[r²SCAN] alpha-quartz silicon dioxide in No. 154, Y_Si: unpaired electron count at charge +2 = 1
[r²SCAN] indium gallium oxide (amorphous, 2 In per 1 Ga), Ga atom (bonded to 4 O; 2.40 Å from the defect) at interstitial H (charge -1; as H on metal; nearest metals In at 1.8 Å, In at 2.0 Å, Ga at 2.4 Å, Ga at 3.3 Å and Ga at 3.6 Å) (remark: not checked against measurements; a learned potential made the glass; usually not the lowest form at this charge; without the cell's charged background, about 0.2 eV higher per unit of positive charge; with the core hole its sign may differ): initial-state chemical shift of the Ga 1s binding energy from its mean in the defect-free film = 0.11 eV, initial-state Ga 1s core-level binding energy shift relative to the same atom in the defect-free structure = -0.17 eV